Calculated properties

Formula; Case; Method; Remark; Result
Σ37 (610)[001] symmetric tilt grain boundary in fcc Ir; -; PBEsol + Landauer transport; the same calculation in r2SCAN missed its lab check; "Sharvin-corrected specific resistance 0.475 fΩ m²; mean electron reflectivity 49.3 %; areal Landauer conductance 1.038 ×10¹⁵ S/m²"
Cl-decorated interface (3.5 Cl/nm²) between two L1_2-phase Al3Sc(111) crystals; layers listed bottom to top, parallel close-packed rows, the two electrodes aligned; LAK + Landauer transport; "the same calculation in r2SCAN missed its lab check on sharp joins of pure metals; an idealized interface"; "Sharvin-corrected specific resistance 1.60 fΩ m²; mean electron reflectivity 46.4 %; areal Landauer conductance 0.2895 ×10¹⁵ S/m²"
Σ9 (114)[1-10] symmetric tilt grain boundary in rock-salt TaC; -; LAK + Landauer transport; the same calculation in r2SCAN missed its lab check on pure metals' clean boundaries; "Sharvin-corrected specific resistance 1.69 fΩ m²; mean electron reflectivity 63.7 %; areal Landauer conductance 0.3776 ×10¹⁵ S/m²"
Σ53 (6-41)[11-2] symmetric tilt grain boundary in fcc Cu; -; PBEsol + Landauer transport; "the same calculation in r2SCAN missed its lab check; may depend on the cell's size"; "Sharvin-corrected specific resistance 0.0959 fΩ m²; mean electron reflectivity 10.0 %; areal Landauer conductance 1.045 ×10¹⁵ S/m²"
bcc Mo(110) / Zr-terminated P6/mmm Zr4Al3(10-10) junction; stack given from the bottom up, 12/3 in-plane cell matching, maximum strain 2.9%, parallel close-packed rows; PBEsol + Landauer transport; "the same calculation in r2SCAN missed its lab check on sharp joins of pure metals; an idealized interface"; "Sharvin-corrected specific resistance 3.62 fΩ m²; average electron reflection coefficient, incident from the bottom Mo 84.4 %; mean electron reflection probability for incidence from the upper Zr4Al3 50.4 %; areal Landauer conductance 0.1859 ×10¹⁵ S/m²"
MnP-type NiSi(010) / 7 atomic planes of N-terminated rock-salt TiN(111) / bcc Mo(110) junction; bottom-up, matched 5:19:20 in-plane cells, ≤ 3% lattice strain, aligned close-packed directions; LAK + Landauer transport; "the same calculation in r2SCAN missed its lab check on sharp joins of pure metals; an idealized interface; a lower structure may exist"; "Sharvin-corrected specific resistance 4.97 fΩ m²; average reflected fraction of electrons incident from the lower NiSi crystal 71.8 %; average electron reflection coefficient, incident from the top Mo 85.4 %; areal Landauer conductance 0.1582 ×10¹⁵ S/m²"
the (20-27)[1-210] symmetric tilt grain boundary in hcp Ru; -; PBEsol + Landauer transport; "the same calculation in r2SCAN missed its lab check; a lower structure may exist"; "Sharvin-corrected specific resistance 0.494 fΩ m²; mean electron reflectivity 46.3 %; areal Landauer conductance 0.9381 ×10¹⁵ S/m²"
hcp Ru(0001) / 15.9 O atoms per nm² / fcc Rh(111) junction; bottom → top, ε_max = 0.3%, close-packed rows ∥; PBEsol + Landauer transport; "the same calculation in r2SCAN missed its lab check on sharp joins of pure metals; an idealized interface"; "Sharvin-corrected specific resistance 0.707 fΩ m²; average electron reflection coefficient, incident from the bottom Ru 52.3 %; average electron reflection coefficient, incident from the top Rh 62.6 %; areal Landauer conductance 0.8129 ×10¹⁵ S/m²"
the fcc Cu(111) / fcc Ir(111) junction; the lowest in energy of 3 small samples, listed from the bottom up, matched at 13:12 surface cells, strained by up to 1.7%, each crystal's close-packed rows turned from the last one's by 16°, with about 50% of the atoms exchanged at random between the two interfacial planes; r2SCAN + Landauer transport; "this method missed its lab check on sharp joins of pure metals; the mixing is imposed, and needn't be stable"; "Sharvin-corrected specific resistance 0.790 fΩ m²; average electron reflection coefficient, incident from the bottom Cu 39.8 %; average electron reflection coefficient, incident from the top Ir 65.8 %; areal Landauer conductance 0.6687 ×10¹⁵ S/m²"
bcc-Ta(110)/NiAl(110) (CsCl structure) heterointerface; listed from the bottom up, matched at 6:4 surface cells, each crystal's close-packed rows turned from the last one's by 16°; PBEsol + Landauer transport; "the same calculation in r2SCAN missed its lab check on sharp joins of pure metals; an idealized interface"; "Sharvin-corrected specific resistance 1.03 fΩ m²; average electron reflection coefficient, incident from the bottom Ta 68.3 %; mean electron reflection probability for incidence from the upper NiAl 46.3 %; areal Landauer conductance 0.5536 ×10¹⁵ S/m²"
(50-52) twin boundary in WC-type WC; -; r2SCAN + Landauer transport; this method missed its lab check on pure metals' clean boundaries; "Sharvin-corrected specific resistance 11.3 fΩ m²; mean electron reflectivity 75.5 %; areal Landauer conductance 0.06685 ×10¹⁵ S/m²"
the C54 TiSi2(001) / 28.8 O atoms per nm² / C54 TiSi2(001) junction; listed from the bottom up, close-packed rows parallel, with a the shortest axis and c the longest; r2SCAN + Landauer transport; "this method missed its lab check on sharp joins of pure metals; an idealized interface; tunneling, so only an order of magnitude; it has moments that may be an artifact; a lower structure may exist"; "Sharvin-corrected specific resistance 1260 fΩ m²; mean electron reflectivity 99.9 %; areal Landauer conductance 0.0007940 ×10¹⁵ S/m²"
Σ11 (110) twist grain boundary in bcc W; -; PBEsol + Landauer transport; the same calculation in r2SCAN missed its lab check; "Sharvin-corrected specific resistance 1.69 fΩ m²; mean electron reflectivity 60.0 %; areal Landauer conductance 0.3546 ×10¹⁵ S/m²"
bcc W(110) / one sheet of h-BN / bcc W(110) junction; stack given bottom to top, 7:9:7 coincidence cells, strain up to 1.6%, sequential in-plane rotations 6° then 6° of the close-packed rows relative to the layer below, sheet referenced to its zigzag rows; PBEsol + Landauer transport; "the same calculation in r2SCAN missed its lab check on sharp joins of pure metals; an idealized interface; a layer is distorted or partly rebuilt"; "Sharvin-corrected specific resistance 5.88 fΩ m²; mean electron reflectivity 84.3 %; areal Landauer conductance 0.1434 ×10¹⁵ S/m²"
two CsCl-type NiAl(110) electrodes joined by 3.4 Cl atoms per nm²; bottom-to-top order, close-packed directions parallel; LAK + Landauer transport; "the same calculation in r2SCAN missed its lab check on sharp joins of pure metals; an idealized interface; a lower structure may exist"; "Sharvin-corrected specific resistance 0.991 fΩ m²; mean electron reflectivity 50.4 %; areal Landauer conductance 0.5083 ×10¹⁵ S/m²"
Σ7 (0001) twist grain boundary in hcp Re; -; LAK + Landauer transport; the same calculation in r2SCAN missed its lab check; "Sharvin-corrected specific resistance 0.622 fΩ m²; mean electron reflectivity 47.6 %; areal Landauer conductance 0.7658 ×10¹⁵ S/m²"